DFT results

HSE06 predicts that a nearest-neighbor P(Si)–V(Si) pair in beta-carborundum (3C polytype, charge 0, spin 3/2, about Cs symmetry, nucleus: Si with 4 C at 1.84 to 1.90 Å, 1.84 Å from the atom with the most spin) (remark: the isotropic part lacks core polarization) has a ²⁹Si a_iso of 9.96 MHz and an axial component b of the ²⁹Si hyperfine tensor (A∥ = a + 2b) of -0.18 MHz.
r²SCAN predicts that an O atom (bonded to 2 Ga and 1 Zn; 3.35 Å from the defect) at an O vacancy (charge 0; the missing O was bonded to 2 Ga and 1 Zn; nearest metals Ga at 1.5 Å, Ga at 1.6 Å, Zn at 2.4 Å, Zn at 3.1 Å and Ga at 3.2 Å) in amorphous ternary oxide containing gallium and zinc in a mole ratio of 2 to 1 (remark: not checked against measurements; a learned potential made the glass; with the core hole its sign may differ) has an O 1s BE shift (initial state only) vs. mean O BE of the defect-free film of -0.02 eV and an initial-state oxygen 1s core-electron binding energy minus that of the same atom without the defect of -0.26 eV.